Calculated properties

| crystal | symmetry | case | functional | result |
|---|---|---|---|---|
| Ni2Pt | C2/m, No. 12 | (010) surface, thickness t = 3.7 Å | DFT (PBEsol) | avg. NN distance r_NN 2.444 Å; separation of the film's two opposite outermost atomic planes 1.826 Å; smallest interatomic separation 2.417 Å |
| Ag2Pd | Pnma, No. 62 | (001) surface, thickness t = 4.5 Å | r2SCAN meta-GGA | avg. NN distance r_NN 2.730 Å; separation of the film's two opposite outermost atomic planes 2.719 Å; smallest interatomic separation 2.694 Å |
| InSn3 | P6_3/mmc, No. 194 | (0001) surface, thickness t = 5.5 Å | DFT (PBEsol) | avg. NN distance r_NN 3.259 Å; separation of the film's two opposite outermost atomic planes 2.735 Å; smallest interatomic separation 3.241 Å |
| MnNi5Pt6 | P2/m, No. 10 | (001) surface, thickness t = 6.5 Å | DFT (PBEsol) | avg. NN distance r_NN 2.577 Å; separation of the film's two opposite outermost atomic planes 4.288 Å; smallest interatomic separation 2.569 Å |
| Zr2AuZn | P4/mmm | (110) surface, 4.4 Å film | r2SCAN meta-GGA | avg. NN distance r_NN 2.824 Å; separation of the film's two opposite outermost atomic planes 2.270 Å; smallest interatomic separation 2.816 Å |
| AgAl3 | Pmmn, No. 59 | (001) surface, thickness t = 11.1 Å | r2SCAN meta-GGA | avg. NN distance r_NN 2.707 Å; separation of the film's two opposite outermost atomic planes 9.408 Å; smallest interatomic separation 2.679 Å |
| Ba2MgO3 | C2/c, No. 15 | (001) surface, thickness t = 18.7 Å | HSE06 hybrid DFT | avg. NN distance r_NN 2.171 Å; separation of the film's two opposite outermost atomic planes 17.48 Å; smallest interatomic separation 1.932 Å |
| YPd3Au4 | Immm | (100) surface, 9.9 Å film | r2SCAN meta-GGA | avg. NN distance r_NN 2.821 Å; separation of the film's two opposite outermost atomic planes 8.075 Å; smallest interatomic separation 2.774 Å |
| CuKO2 | - | (100) surface slab, ≈9 Å thick, K → Cs substitution at the outermost K sites | DFT (PBEsol) | avg. NN distance r_NN 2.030 Å; thickness d from the bottommost to the topmost atom 7.522 Å; substituent–host nearest-neighbor distance in the film 2.698 Å |
| BiPt2Sn | Pmmn, No. 59 | (001) surface, thickness t = 14.8 Å | r2SCAN meta-GGA | avg. NN distance r_NN 2.747 Å; separation of the film's two opposite outermost atomic planes 13.34 Å; smallest interatomic separation 2.686 Å |
| FeGeMn2 | F-43m, No. 216 | (110) surface, thickness t = 4.0 Å | DFT (PBEsol) | avg. NN distance r_NN 2.483 Å; separation of the film's two opposite outermost atomic planes 2.973 Å; smallest interatomic separation 2.450 Å |
| AlCu5 | - | (10-10) surface slab, thickness ≈ 8 Å, indexed as {11-20} in the underlying hexagonal cell, Co substituted for the outermost Cu | DFT (PBEsol) | avg. NN distance r_NN 2.386 Å; thickness d from the bottommost to the topmost atom 6.084 Å; substituent–host nearest-neighbor distance in the film 2.354 Å |
| YPdBi2 | P4/nmm | (100) surface, 9.2 Å film | r2SCAN meta-GGA | avg. NN distance r_NN 2.880 Å; separation of the film's two opposite outermost atomic planes 8.248 Å; smallest interatomic separation 2.745 Å |
| ZrAuCu | - | (100) film, about 8 Å thick, with Pt for the outermost Au | DFT (PBEsol) | avg. NN distance r_NN 2.680 Å; thickness d from the bottommost to the topmost atom 6.697 Å; substituent–host nearest-neighbor distance in the film 2.627 Å |
| CdO5Zn4 | I-4, No. 82 | (100) surface, thickness t = 14.7 Å | HSE06 hybrid DFT | avg. NN distance r_NN 1.962 Å; separation of the film's two opposite outermost atomic planes 13.91 Å; smallest interatomic separation 1.870 Å |
| Al3Cu2HfNiSc2 | Amm2, No. 38 | (010) surface, thickness t = 12.0 Å | r2SCAN meta-GGA | avg. NN distance r_NN 2.564 Å; separation of the film's two opposite outermost atomic planes 10.69 Å; smallest interatomic separation 2.433 Å |
| Mg3SeTe2 | Cc, No. 9 | (010) surface, thickness t = 6.7 Å | HSE06 hybrid DFT | avg. NN distance r_NN 2.592 Å; separation of the film's two opposite outermost atomic planes 4.961 Å; smallest interatomic separation 2.502 Å |
| BaY3Ru | P63/mmc | (10-10) surface, 6.7 Å film | r2SCAN meta-GGA | avg. NN distance r_NN 2.941 Å; separation of the film's two opposite outermost atomic planes 5.341 Å; smallest interatomic separation 2.651 Å |
| Mg2CdZnSe4 | I-42m | (100) surface, 14.8 Å film | HSE06 hybrid DFT | avg. NN distance r_NN 2.462 Å; separation of the film's two opposite outermost atomic planes 15.47 Å; smallest interatomic separation 2.296 Å |
| Ag2Ba2Sn | C2/c, No. 15 | (010) surface, thickness t = 6.3 Å | r2SCAN meta-GGA | avg. NN distance r_NN 2.993 Å; separation of the film's two opposite outermost atomic planes 5.419 Å; smallest interatomic separation 2.713 Å |
| Al2Ga2Rh3 | R-3m, No. 166 | (0001) surface, thickness t = 20.2 Å | r2SCAN meta-GGA | avg. NN distance r_NN 2.529 Å; separation of the film's two opposite outermost atomic planes 18.65 Å; smallest interatomic separation 2.502 Å |
| NbRu3Ti2 | P4/mmm, No. 123 | (101) surface, thickness t = 8.7 Å | r2SCAN meta-GGA | avg. NN distance r_NN 2.550 Å; separation of the film's two opposite outermost atomic planes 7.519 Å; smallest interatomic separation 2.441 Å |
| MnRh2Zr | Fm-3m, No. 225 | (110) surface, thickness t = 8.9 Å | DFT (PBEsol) | avg. NN distance r_NN 2.644 Å; separation of the film's two opposite outermost atomic planes 6.811 Å; smallest interatomic separation 2.577 Å |
| GeNiPt5Si2 | Amm2, No. 38 | (010) surface, thickness t = 11.5 Å | r2SCAN meta-GGA | avg. NN distance r_NN 2.369 Å; separation of the film's two opposite outermost atomic planes 9.764 Å; smallest interatomic separation 2.285 Å |